## PtCu3Ga8 (P4/mmm)
DFT (LDA) results
net moment: 0.00 μB/atom

## gamma-magnesium hydride (Pbcn, orthorhombic)
DFT-r2SCAN results
net moment: 0.00 μB/atom

## Mo2CH (I41/amd)
DFT-PBEsol results
net moment: 0.00 μB/atom

## double perovskite Ba2YSbO6 (Fm-3m)
DFT-HSE06 results
net moment: 0.00 μB/atom

## calcium platinum silicide (CaPtSi3) (Cmm2, orthorhombic)
DFT-r2SCAN results
net moment: 0.00 μB/atom

## rubidium lanthanum fluoride (RbLa2F7) (P63/mmc, hexagonal)
DFT-r2SCAN results
net moment: 0.00 μB/atom

## bismuth selenide (Pnnm, orthorhombic)
DFT-r2SCAN results
net moment: 0.00 μB/atom

## calcium zinc oxysulfide (P63mc, hexagonal)
DFT-r2SCAN results
net moment: 0.00 μB/atom

## Li2Pd (P6/mmm)
DFT-r2SCAN results
net moment: 0.00 μB/atom

## orthorhombic zinc monoantimonide (Pbca, orthorhombic)
r²SCAN+rVV10 results
net moment: 0.00 μB/atom

## Tl2TeCl6 (R-3, rhombohedral)
r²SCAN+rVV10 results
net moment: 0.00 μB/atom

## ZrB2O4F2 (Amm2, orthorhombic)
DFT-HSE06 results
net moment: 0.00 μB/atom

## silver iron gallium telluride (AgFe2GaTe4) (I-42m, tetragonal)
r²SCAN+rVV10 results
net moment: 0.00 μB/atom

## Pt5PbGe (P4/nmm)
DFT-r2SCAN results
net moment: 0.00 μB/atom

## Ca3Ga4Ge (I4/mcm)
DFT-r2SCAN results
net moment: 0.00 μB/atom

## molybdenum phosphide (Mo8P5) (Pm, monoclinic)
DFT-r2SCAN results
net moment: 0.00 μB/atom

## Lu2O2(SO4) (I-42m)
r²SCAN+rVV10 results
net moment: 0.00 μB/atom

## calcium rhodium hydride (Ca2Rh2H5) (P4/mmm, tetragonal)
DFT-r2SCAN results
net moment: 0.00 μB/atom

## BaS2 (I4/mcm)
r²SCAN+rVV10 results
net moment: 0.00 μB/atom

## RbCu4PoS2 (P4/mmm, tetragonal)
DFT-r2SCAN results
net moment: 0.00 μB/atom

## cubic double perovskite Sr2CdWO6 (Fm-3m)
DFT-r2SCAN results
net moment: 0.00 μB/atom

## sulvanite-type copper tantalum sulfide
r²SCAN+rVV10 results
net moment: 0.00 μB/atom

## SrCuThPS2 (Cmcm, orthorhombic)
r²SCAN+rVV10 results
net moment: 0.00 μB/atom

## NaLiSb2O6 (R3, rhombohedral)
DFT-r2SCAN results
net moment: 0.00 μB/atom